Calculated properties

formula  space group  theory  result
cubic palladium germanide PdGe$_2$  Pa-3, no. 205  r²SCAN  spectral bandwidth of optical hyperbolicity 0.00 eV; minimum ħω_p over polarizations 5.20 eV; 633 nm reflectivity contrast between light polarizations 0 points; mean interband contribution to Im ε between 800 and 2500 nm 57.2
rock salt tin monosulfide  Fm-3m, no. 225  r²SCAN  spectral bandwidth of optical hyperbolicity 0.00 eV; chroma C* 3; lightness L* 79; colour coordinate a* -1; b* value -3; solar absorptance α$_s$ (flat surface) 48 %